- wolframite-type nickel(II) molybdate, gallium replacing nickel, 1 in every 4 substituted: r2SCAN+rVV10 (remark: not the ground state) substitution energy E_sub -1.32 eV
- magnesium tetraboride (#62), iron replacing boron (6-fold site), 1 in every 32 substituted: r2SCAN+rVV10 substitution energy E_sub 3.28 eV
- TaV2SnS8 (#10), indium replacing vanadium (site 2 of 2), 1 in every 4 substituted: HSE06+D3(BJ) (remark: doubtful: it includes the strain energy of another functional's geometry) substitution energy E_sub 2.51 eV
- CaAg6Al6 (#12), indium replacing silver (site 3 of 3), 1 in every 12 substituted: LDA (remark: doubtful: it includes the strain energy of another functional's geometry) substitution energy E_sub 0.82 eV
- zinc-blende GaN (F-43m), Ir substituting for Ga, 1 in 16: r²SCAN substitution energy E_sub 5.82 eV
- akimotoite (magnesium metasilicate) (#148), manganese replacing silicon, 1 in every 8 substituted: r2SCAN+rVV10 substitution energy E_sub 2.57 eV
- SrMgIn3 (#119), lead replacing indium (5-fold site), 1 in every 15 substituted: r2SCAN+SOC (remark: doubtful: it includes the strain energy of another functional's geometry) substitution energy E_sub 0.25 eV
- HfTi4C2N3 (#107), niobium replacing hafnium, 1 in every 5 substituted: r2SCAN+SOC substitution energy E_sub 1.32 eV
- Cs2GeAs2 (#72), sulfur replacing arsenic, 1 in every 12 substituted: r2SCAN+rVV10 (remark: doubtful: it includes the strain energy of another functional's geometry) substitution energy E_sub -0.59 eV
- ordered In0.75Ga0.25Sb (#8), selenium replacing antimony (site 6 of 8), 1 in every 24 substituted: r²SCAN (remark: doubtful) substitution energy E_sub -0.47 eV
- BaLaAu2Zn2 (#164), indium replacing zinc, 1 in every 8 substituted: AM05 (remark: doubtful: it includes the strain energy of another functional's geometry) substitution energy E_sub -0.17 eV
- Sr5Ca2 (C2/m), La substituting for Ca, 1 in 8: r²SCAN substitution energy E_sub 0.59 eV
- TaNb2CrN2 (#129), manganese replacing chromium, 1 in every 8 substituted: r2SCAN+rVV10 substitution energy E_sub 0.29 eV
- Mn5Si3-type Y5Si3, platinum replacing silicon, 1 in every 12 substituted: HSE substitution energy E_sub -0.24 eV
- ilmenite cadmium metastannate (#148), silicon replacing oxygen, 1 in every 24 substituted: r2SCAN+D3(BJ) substitution energy E_sub 6.15 eV
- delafossite LaCuO2, iron replacing copper, 1 in every 8 substituted: GGA-PBEsol substitution energy E_sub 0.76 eV
- 2H-WSe2 (P63/mmc), Ir substituting for W, 1 in 8: r2SCAN-L (remark: doubtful: it includes the strain energy of another functional's geometry) substitution energy E_sub 2.76 eV
- Ba3In2P4 (C2/c), As substituting for P (site 1 of 2), 1 in 16: r2SCAN+D3(BJ) substitution energy E_sub -0.18 eV
- Fe13Ge3 (#221), tungsten replacing iron (site 2 of 4), 1 in every 26 substituted: r²SCAN substitution energy E_sub 0.87 eV
- LaPd2Al4Si (#129), copper replacing silicon, 1 in every 4 substituted: r²SCAN (remark: doubtful) substitution energy E_sub 1.21 eV
- IrNiCu2Al4 (#35), silver replacing iridium, 1 in every 4 substituted: HSE substitution energy E_sub 3.17 eV
- In5Al2N3As4 (#160), tin replacing indium (site 5 of 5), 1 in every 15 substituted: PET-MAD-S 1.6 (machine-learned potential) substitution energy E_sub 0.34 eV
- Sc2Ru3Co (#166), iron replacing cobalt, 1 in every 4 substituted: HSE (remark: doubtful: it includes the strain energy of another functional's geometry) substitution energy E_sub 0.05 eV
- tantalum disilicide (#151), tungsten replacing tantalum, 1 in every 9 substituted: TPSS (remark: doubtful: it includes the strain energy of another functional's geometry) substitution energy E_sub 0.62 eV